First-principles data

cesium protactinium telluride Cs3PaTe8 (I-42m); HSE; computed band gap E_g: 1.6 eV
cesium beryllium uranium fluoride CsBe2UF8 (R32); r²SCAN+U; μ_U: 2.48 μB
aluminum vanadium fluoride Al2VF9 (P-3m1); HSE; maximum absolute site-projected moment within V spheres: 1.55 μB
HfTiNi2 (P21/m); r²SCAN; Hf 5d projected DOS at the Fermi level (states/eV per Hf atom): 0.63; Ti 3d projected DOS at the Fermi level (states/eV per Ti atom): 0.81; Ni 3d projected DOS at the Fermi level (states/eV per Ni atom): 0.25